[r²SCAN ΔSCF on r²SCAN+rVV10 geometries] amorphous SiO2 surface at a coverage of 4.1 Si-CH3 groups per nm², N atom (bonded to O and Si of the surface) of adsorbed atomic N, coverage 0.69 per nm² (remark: not checked against measurements; one small patch, and a learned potential made the glass; at best metastable, as a reacted form is lower; a bond of the surface opens; about the mean of a spin-split line): initial-state part of the N 1s shift (relative to N bonded to 3 H in gaseous NH3) = 1.58 eV
[r²SCAN ΔSCF on r²SCAN+rVV10 geometries] clean (10-10) surface of AlN, surface N atom (bonded to 2 Al, and to Mo of the adsorbate; 0.2 Å above the adsorbate-free surface's top heavy atom) beside reacted MoF6 (split into F4Mo (on Al and N) and 2 × F (on Al)), coverage 1.08 per nm² (remark: its lab check passed, but had no case like this; other products may be lower): initial-state part of the N 1s shift (relative to the substrate's own line) = 2.56 eV